Calculated properties

formula  symmetry  functional  remark  E_form [eV per atom]
Cd4Pd2GaAl  P-6m2  AM05  doubtful: it includes the strain energy of another functional's geometry  -0.31